With PBEsol, we obtain for the band of the bend of OH bonded to Si (the higher in wavenumber of 2 such; one mode per cell) at the reacting site before the step Hf-O-H* + AlMe3 → Hf-O-AlMe2* + CH4 (earlier: HfCl4 binds at O-H and loses Cl as HCl, then H2O replaces the grafted group's Cl with OH, releasing HCl (three times)) on OH-terminated α-cristobalite SiO<sub>2</sub>(101) with 4.9 single Si-OH groups per nm² (cell area 1.6 nm²) (remark: such values missed their lab check in r2SCAN+rVV10) a harmonic vibrational frequency of 1108 cm-1.